First-principles data

We ran HSE on an atomically thin sheet of SnGeTe₂ (bilayer, parallel stacking, Sn above subsurface Te) (remark: doubtful) and found that its workfunction is 5.05 eV.

When Ga2AlInO4 (space group R-3m) (2 + 2 superlattice) is calculated with r²SCAN, the density of states within about 0.4 eV of the Fermi energy is 0.059 states/eV per atom.

We ran PET-MAD-S 1.6 (machine-learned potential) on CsAlBiH (space group P3m1, #156) and found that its formation energy from the elements is -0.39 eV per atom.

When TiNi₄ (space group R3̄m, #166) is calculated with mBEEF (remark: doubtful: it includes the strain energy of another functional's geometry), the formation energy from the elements is 0.03 eV per atom.

When PdPtIn₃Ga (space group Pma2, #28) (2:2 superlattice) is calculated with GGA-PBEsol, the formation energy from the elements is -0.42 eV per atom.

When HfTiW4N2 (space group P4mm) (1 + 1 superlattice) is calculated with HSEsol, the volume is 13.1 Å3/atom.

We ran DFT-LDA on Heusler MnCo₂Si and found that its calculated bandgap is 0.00 eV. Measurements on MnCo2Si (Fm-3m) find a band gap of 0 eV (full-Heusler, metallic, no gap).

We ran RPA@r2SCAN on InSeH (space group Pm) and found that its formation energy from the elements is -0.40 eV per atom.